Task: estimate the GGA-PBEsol result for the (110) surface of Fe4Co (I4/m) (13.3 Å film).
Answer: work function 4.17 eV